First-principles data

We ran r2SCAN meta-GGA on CaTl$_{3}$ (I4/mmm, no. 139) and found that its formation energy is -0.3 eV per atom.